Task: estimate the r²SCAN result for As on Si's site next to interstitial C in 4H-SiC in P63mc (in its lowest form at each charge) (remark: the spin is unsure; the pair may not be bound; not checked against measurements).
Answer: algebraically smallest eigenvalue of P<sub>ij</sub>, the elastic dipole tensor, in the +1 charge state with E<sub>F</sub> at the valence-band edge (positive if the crystal expands) 13.8 eV, elastic dipole P<sub>mid</sub> (intermediate eigenvalue, positive for outward expansion of the crystal), charge +1, E<sub>F</sub> = VBM 15.7 eV and largest eigenvalue of the defect force-dipole tensor at charge +1, with the Fermi level at the valence band edge (positive when the defect expands the lattice) 36.3 eV

Task: estimate the HSE06 result for Zr<sub>Hf</sub>–Mg<sub>Hf</sub> in ferroelectric orthorhombic HfO<sub>2</sub> (ground-state configuration in each charge state) (remark: not checked against measurements).
Answer: algebraically smallest eigenvalue of P<sub>ij</sub>, the elastic dipole tensor, in the 0 charge state (positive if the crystal expands) -2.6 eV, intermediate principal elastic dipole component, charge 0 (sign convention: positive = expansive) 5.5 eV and highest principal component of the elastic dipole tensor, P<sub>max</sub> (charge state 0, positive for expansion of the host) 10.4 eV

Task: estimate the HSE06 result for As on N's site next to Ca on Ga's site in wurtzite GaN in P63mc (in its lowest form at each charge) (remark: not checked against measurements).
Answer: algebraically smallest eigenvalue of P<sub>ij</sub>, the elastic dipole tensor, in the +1 charge state with E<sub>F</sub> at the valence-band edge (positive if the crystal expands) 21.4 eV, elastic dipole P<sub>mid</sub> (intermediate eigenvalue, positive for outward expansion of the crystal), charge +1, E<sub>F</sub> = VBM 34.8 eV and largest eigenvalue of the defect force-dipole tensor at charge +1, with the Fermi level at the valence band edge (positive when the defect expands the lattice) 41.4 eV

Task: estimate the HSE06 result for H<sub>i</sub>–Mg<sub>Si</sub> in α-quartz SiO<sub>2</sub> (ground-state configuration in each charge state) (remark: the supercell may bias an open shell's anisotropy; not checked against measurements).
Answer: algebraically smallest eigenvalue of P<sub>ij</sub>, the elastic dipole tensor, in the 0 charge state (positive if the crystal expands) -2.2 eV, intermediate principal elastic dipole component, charge 0 (sign convention: positive = expansive) 5.5 eV and highest principal component of the elastic dipole tensor, P<sub>max</sub> (charge state 0, positive for expansion of the host) 13.3 eV

Q: What does HSE06 give for O<sub>i</sub>–Y<sub>Al</sub> in α-Al<sub>2</sub>O<sub>3</sub> in No. 167 (ground-state configuration in each charge state) (remark: the supercell may bias an open shell's anisotropy; not checked against measurements)?
A: The algebraically smallest eigenvalue of P<sub>ij</sub>, the elastic dipole tensor, in the +1 charge state with E<sub>F</sub> at the valence-band edge (positive if the crystal expands) is 29.3 eV, the elastic dipole P<sub>mid</sub> (intermediate eigenvalue, positive for outward expansion of the crystal), charge +1, E<sub>F</sub> = VBM is 33.0 eV and the largest eigenvalue of the defect force-dipole tensor at charge +1, with the Fermi level at the valence band edge (positive when the defect expands the lattice) is 43.9 eV.